| compound | case | method | remark | net Mo gain per ALD cycle at a substrate temperature of 400 °C [atoms/nm²] |
|---|---|---|---|---|
| thermal atomic layer deposition of Mo on Mo(110) from Mo(C6H6)2 and CH3CH(CH3)OH, with Mo(C6H6)2 dosed first | doses: 10 Pa for 2 s then 100 Pa for 10 s, with 5 s purges | a mean-field microkinetic model on optB88-vdW//rev-vdW-DF2 (worse than guessing on published processes) | this model missed its lab check; the model has no sink for the precursor's carbon, so any that stays limits growth; no growth of Mo, with solid C favoured; that may be false, as this functional puts deposition too far uphill; the precursor alone deposits more if its residues can form a compound | 0.00 |